According to PBE+D3(BJ), a neutral In vacancy (V_In) in AlInN2 (R-3m) (under -0.5% of biaxial strain in the (0001) plane (on the ordered crystal's own axes), 28-atom cell, from the pure elements) (remark: doubtful: it includes the strain energy of another functional's geometry) has a formation energy of 3.3 eV.
At the AM05 level, neutral antisite Si on the Ge sublattice (Si_Ge) (4-fold site) in SnGe4SiN8 (C2/m) (28-atom cell, from the pure elements) (remark: doubtful: it includes the strain energy of another functional's geometry) shows a formation energy of -1.6 eV.
According to PET-OMat-S (machine-learned potential), a neutral Ti vacancy (V_Ti) in TiHfN2 (P4/mmm) (32-atom cell, from the pure elements) has a formation energy of 2.4 eV.
According to rev-vdW-DF2, a neutral Sb vacancy (V_Sb) (next to 1 Al and 3 Ga) in AlGaSb2 (R3m) (28-atom cell, from the pure elements) (remark: doubtful: it includes the strain energy of another functional's geometry) has a formation energy of 2.7 eV.
At the DFT-PBEsol level, neutral antisite Si on the Ge sublattice (Si_Ge) in Sn2GeSiO8 (P2/m) (48-atom cell, from the pure elements) shows a formation energy of -2.6 eV.
At the PET-OMat-S (machine-learned potential) level, neutral antisite Hf on the Pt sublattice (Hf_Pt) in PtSnHfSe6 (P3m1) (36-atom cell, from the pure elements) (remark: doubtful: it includes the strain energy of another functional's geometry) shows a formation energy of -1.5 eV.
According to MACE-MPA-0 (machine-learned potential), a neutral Ga vacancy (V_Ga) (site 2 of 2) in Al2Ga2InN5 (R3m) (30-atom cell, from the pure elements) has a formation energy of 6.7 eV.
At the DFT-r2SCAN level, a neutral O vacancy (V_O) (site 4 of 8) in SnGeSi6O16 (C2) (24-atom cell, from the pure elements) shows a formation energy of 3.7 eV.
According to DFT-PBEsol, neutral F in an interstitial position (F_i) in AgSrAs (P63/mmc) (24-atom cell, from the pure elements) (remark: doubtful: it includes the strain energy of another functional's geometry) has a formation energy of -3.5 eV.
At the DFT-PBEsol level, a neutral W vacancy (V_W) in WSi2 (Immm) (under -0.5% of biaxial strain in the (100) plane, 27-atom cell, Si-rich) shows a formation energy of 2.0 eV.
According to DFT-PBE, a neutral Bi vacancy in In2Bi (P63/mmc) (36-atom cell, In-rich) (remark: doubtful: it includes the strain energy of another functional's geometry) has a formation energy of 0.4 eV.
At the DFT-PBEsol level, a neutral Zn vacancy (next to 1 S and 3 Se) in Zn2SSe (R3m) (28-atom cell, from the pure elements) shows a formation energy of 3.3 eV.
According to PW91, the neutral Cu self-interstitial (Cu_i) in CuKO (I4/mmm) (36-atom cell, from the pure elements) (remark: doubtful: it includes the strain energy of another functional's geometry) has a formation energy of 2.2 eV.
According to optB88-vdW, neutral H in an interstitial position (H_i) in TiTa2C3 (Immm) (30-atom cell, from the pure elements) (remark: doubtful: it includes the strain energy of another functional's geometry) has a formation energy of 2.0 eV.
At the DFT-r2SCAN level, the neutral Ge self-interstitial (Ge_i) in Si5GeN8 (Pm) (28-atom cell, from the pure elements) (remark: doubtful: it includes the strain energy of another functional's geometry) shows a formation energy of 6.0 eV.
According to DFT-PBEsol, a neutral Si vacancy (site 3 of 7) in VW4Ge3Si7 (Cm) (30-atom cell, from the pure elements) has a formation energy of 2.7 eV.